Simulation summary

rhombohedral SrThF6 (R-3, #148) | r²SCAN0 | theoretical band gap 9.91 eV
orthorhombic Ga3InNAs3 (Pmm2, #25) | PET-OMat-S (machine-learned potential) (remark: without LO-TO splitting) | highest Γ-point phonon frequency 402 1/cm